Li₂SiF₆ (P321), in the Li₂GeF₆ lattice by HSE06 -> electron effective mass 0.65 electron masses
Ta₄Ir₅P₅ (I4̄), external pressure of 4 GPa by PBEsol (remark: doubtful) -> electron effective mass 0.49 electron masses
Li₂BeSnSe₄ (I4̄), external pressure of 0.5 GPa by SG4 -> electron effective mass 0.29 electron masses
LuTaO₄ (I4₁/a) by PBEsol (remark: doubtful) -> electron effective mass 1.95 electron masses
KAlSe₂ (C2/c) by SCAN -> electron effective mass 0.27 electron masses
RbK2Tl3I6 (C2/m) by vdW-DF-C09 -> electron effective mass 0.40 electron masses
Rb₂Li₂ZrSe₄ (C222) by HSE06 -> electron effective mass 1.06 electron masses
Ga₃VO₇ (R3m) by HSE06 (remark: doubtful) -> electron effective mass 4.98 electron masses